Cs2 O6 Pt1 Te1 (P-3m1, trigonal) was studied in r2SCAN-L, where its electron effective mass equals 4.31 m₀.